Computed values

Crystal	System	Method	CQ(⁷⁵As) [MHz]	Asymmetry parameter of the electric-field-gradient (EFG) tensor	Spin density integrated over the atom's Voronoi cell [electrons]	s-projected spin magnetization within the atom's PAW sphere [electrons]	p-orbital spin population in the atom's PAW sphere [electrons]
cubic GaAs	Ga-N pair (Ga_As–N_As), charge -1, spin 1/2, about C1 symmetry, nucleus: As with 4 Ga at 2.45 to 2.50 Å, 4.0 Å from the atom with the most spin	DFT-HSE06	-15.6	0.76	0.051	0.003	0.027